When a barium atom occupying a rubidium lattice site in InRbCs₂P₂ [Ibam] is calculated with r2SCAN+rVV10 with HSE06 band edges, the donor level (+/0) above E_v is 1.53 eV and the donor ionization energy (+/0) is 0.02 eV.
When the (100) facet of tin sesquiselenide (Sn₂Se₃) [Pnma] (terminated by Sn (out of SnSe), with Se (out of SnSe), Se, Sn (out of SnSe), Se (out of SnSe) and SnSe beneath, from the bulk band edges) is calculated with r2SCAN+rVV10, the E_vac − E_VBM is 4.72 eV.
We ran r2SCAN on Sb migration by the vacancy mechanism in SiC (4H, on Si's site, paired with a vacancy of Si, charge -2, unpaired electrons: 1) (remark: this method missed its lab check) and found that its activation energy for migration at least along [1 2 0] is 2.83 eV.
When the (121) surface of SnPO3F [P21/c] (ending in 2 O over O) is calculated with r2SCAN+rVV10, the vertical relaxation of surface oxygen (negative towards the centre of the slab) is -0.61 angstrom.
When the (110) facet of CrYO₄F [C2/m] (F-terminated, with O beneath) is calculated with r2SCAN, the vertical relaxation of surface fluorine (negative towards the centre of the slab) is 0.37 angstrom.
When a beryllium atom occupying an aluminum lattice site in AlMg₂AgSe₄ [I4̄2m] is calculated with r2SCAN+rVV10 with HSE06 band edges (remark: further charges may be stable), the acceptor ionization energy (0/-) is 0.74 eV and the acceptor level (0/-) below E_c is 2.17 eV.
We ran HSE06 on the (011̄) facet of V₄MnCoO₁₂ [P1] (terminated by 2 O, with MnV₂O₂ beneath, from the bulk band edges) and found that its electron affinity (EA) is 5.29 eV.
We ran r2SCAN+rVV10 on Zr₂HfS₆ [C2/m] and found that its single-layer electron affinity is 5.24 eV, its geometric thickness of one layer (without vdW radii) is 2.89 angstrom, its relaxation strain of the exfoliated layer is 0.0 %, its interlayer distance in the bulk crystal is 5.87 angstrom and its closest atomic contact between neighboring layers is 3.65 angstrom.